DFT results

[PBE+D3] BiSb3S6 (No. 8): harmonic mean of the directional hole effective masses = 0.307 m_0
[DFT (r2SCAN)] Y2NBr3 (No. 72), pressurized to 4.5 GPa: harmonic mean of the directional hole effective masses = 0.665 m_0
[revPBE] Al2TlKF8 (No. 65), ε_biax = +2% in the (001) plane, all other strains zero: harmonic mean of the directional hole effective masses = 1.465 m_0
[DFT (PBE)] AlGaN2O8 (No. 5) (remark: doubtful): harmonic mean of the directional hole effective masses = 4.088 m_0